Calculated properties

compound & symmetry & theory & result \\
\hline
Y6As5Te & C2/m & r²SCAN+rVV10 & calculated band gap with spin-orbit coupling 0.00 eV \\
Bi2Po2S & R-3m & r²SCAN+rVV10 & electron mass (in the ab plane) 0.058 m_e; electron mass (along c) 0.067 m_e \\
As₂SeS₂ & P2₁/c & r²SCAN+rVV10 & mean electron mass 0.58 electron masses \\
AlPdCu₂Se₄ & I4̄2m & r2SCAN & wavelength (dip in reflectance) 530 nm; reflectance (dip in reflectance) 6 % \\
CoScSi₂ & Pnma & r2SCAN & interband ε2 (3 eV) 17; interband ε2 (5 eV) 13 \\
C9H6BrClO & P21/c & r²SCAN+rVV10 & electron mass (at 2° from [10−1]) 1.5 m_e; electron mass (at 22° from the normal to the bc plane) 2.4 m_e; electron mass (along b) 9.1 m_e \\
CaMg2Ag4Al & R-3m & r2SCAN & shear modulus 22.7 GPa; Young's modulus 59.4 GPa; Poisson ratio 0.31; density 5.71 g/cm³; hydrostatic bulk modulus 45.3 GPa; universal anisotropy index 2.5 \\
Ba2Zn2SbAsF2 & P4mm & r2SCAN & shear modulus 25.1 GPa; Young's modulus 64.6 GPa; Poisson ratio 0.29; density 5.82 g/cm³; hydrostatic bulk modulus 50.1 GPa; universal anisotropy index 0.42 \\
Ag₂ClF₂ & Fddd & r2SCAN & electron mass (along b) 1.6 m_e; electron mass (along a) 1.8 m_e; electron mass (along c) 4.8 m_e \\
Pd₉MnHf₂ & P4/mmm & r2SCAN & field gradient Vzz (Hf) -0.39 ×10²¹ V/m²; field gradient's asymmetry (Hf) 0.00; quadrupole coupling size (Hf) 31.9 MHz; highest NQR line (Hf) 6.84 MHz; field gradient Vzz (Mn) 0.48 ×10²¹ V/m²; field gradient's asymmetry (Mn) 0.00 \\
CuLa₃GeSe₇ & P6₃ & r²SCAN + SOC & valence spin splitting 110 meV; valence spin splitting coefficient α 0.55 eV Å; conduction spin splitting 1 meV \\
Ca₄SbAs₂ & I4̄2d & r²SCAN+rVV10 & volume 26.7 Å³ per atom \\